Q: What does r2SCAN give for BiPdF6 (Fm-3m)?
A: The Im ε_inter at ħω = 0.5 eV is 11, the Im ε_inter at ħω = 0.75 eV is 7.3, the Im ε_inter at ħω = 1 eV is 5.1, the Im ε_inter at ħω = 1.25 eV is 1.9, the Im ε_inter at ħω = 1.5 eV is 0.32 and the Im ε_inter at ħω = 2 eV is 0.40.

Task: estimate the r2SCAN result for Sr2InRuO6 (Fm-3m).
Answer: separation of the two highest valence bands in the VBM spin channel 0.32 eV

Q: What does r²SCAN+rVV10 give for La4BiPSe2 (P2/m)?
A: The density of states at the Fermi level is 0.43 per eV per atom.

Q: What does r²SCAN+rVV10 give for sanguite (potassium trichlorocuprate(II))?
A: The electron mass 8° off the ab-plane normal is 2.5 m₀ and the electron m* (∥ b) is 37 m₀.